Computed values

HSE06 on r2SCAN geometries predicts that Cl-doped cubic ZnS (F-43m) with 6.25% of the S sites substituted (1.6×10²¹ cm⁻³) (periodic dopants in the neutral charge state, lattice vectors of the r2SCAN-relaxed undoped host, spin-orbit effects omitted) (remark: this method missed its lab check; the sampled k-points may miss some valleys) has an EF − EV of 4.417 eV, an optical band gap widening of 1.210 eV, a m*e,opt of 0.457 m_e and an unscreened plasma frequency of 2.19 eV.
TASK on r2SCAN geometries gives ZnTe (F-43m) with Br on 6.25% of the Te sites (1.1×10²¹ cm⁻³) (periodic array of neutral dopants, at the undoped r2SCAN+rVV10 lattice, no spin-orbit coupling) (remark: the same calculation in HSE06 missed its lab check; the band is ill-defined at some k-points; the Fermi level is uncertain; the sampled k-points may miss some valleys) an EF − EV of 3.094 eV and an optical band gap widening of 0.567 eV.